Computed values

Task: estimate the MACE-MPA-0 (machine-learned potential) result for HfTiAsP (P-6m2, No. 187).
Answer: G_Hill 86.08 GPa, isotropic Young's modulus in the Voigt–Reuss–Hill (VRH) scheme 211.8 GPa, elastic modulus C11 214.8 GPa, elastic modulus C12 65.54 GPa, elastic modulus C13 98.97 GPa and elastic modulus C33 228.2 GPa

Task: estimate the DFT (PBEsol) result for CrPdNi4 (F-43m, No. 216) (remark: not the ground state).
Answer: mean density of states in a window of roughly ±0.4 eV centred on EF 1.620 states/eV per atom, spin polarisation in the vicinity of the Fermi level 42.15 % and highest spin moment of any atom 2.324 μB

Task: estimate the DFT (PBEsol) result for CuNiCo4 (F-43m, No. 216).
Answer: magnetization M 1.25 μB/atom

Q: What does DFT (PBEsol) give for ZrPdAl (Imma, No. 74)?
A: The volume per atom is 16.7 Å3/atom.

Task: estimate the DFT (PBEsol) result for Be2ZnSe3 (Cc, No. 9) ((001) plane strained biaxially by +2.4%).
Answer: lowest optical phonon frequency at Γ (imaginary shown as negative) 73.96 cm^-1, average electronic part of the relative permittivity 6.523 and long-wavelength refractive index n∞ averaged over polarisation directions 2.554

Q: What does DFT (r2SCAN) give for HfIrAl (F-43m, No. 216)?
A: The lowest optical phonon frequency at Γ (imaginary shown as negative) is 136.8 cm^-1.

Task: estimate the DFT (r2SCAN) result for AlVGe (P4/nmm, No. 129).
Answer: volume per atom 15.4 Å3/atom

Q: What does DFT (r2SCAN) give for Zr4O2SbS (P-6m2)?
A: The mean density of states in a window of roughly ±0.2 eV centred on EF is 0.483 states/eV per atom.

Q: What does DFT (r2SCAN) give for NaBa2AgBr6 (R3)?
A: The total (electronic + ionic) dielectric constant is 7.1.

Q: What does DFT (r2SCAN) give for K2ScF5 (P4/mmm, No. 123)?
A: The formation energy from the elements is -3.63 eV atom⁻¹.

Q: What does DFT-LDA give for MgLaAg2 (R-3m)?
A: The volume per atom is 22.4 Å3/atom.

Task: estimate the r2SCAN+D4 result for CdSiN2 (I-42d, No. 122) (at a pressure of 2 GPa).
Answer: volume per atom 11.6 Å3/atom